HSEsol predicts that ZB gallium arsenide(110) surface (8.0-Å-thick slab) has an electron affinity (EA) of 3.81 eV. In experiments on it, the electron affinity is 4.07 eV (single crystal, (110) face, photoelectric threshold minus gap).
LDA predicts that an atomically thin sheet of MoSeTe (P3̄m1, #164) (3L) (remark: doubtful) has an electron affinity (EA) of 3.93 eV.
PBE+D3 predicts that hexagonal germanium dioxide(0001) surface (7.6-Å-thick slab) has an electron affinity (EA) of 5.48 eV.
LDA gives ordered In₀.₅Ga₀.₅Sb(112̄0) surface (P3m1, #156) (6.7-Å-thick slab) an electron affinity (EA) of 4.60 eV.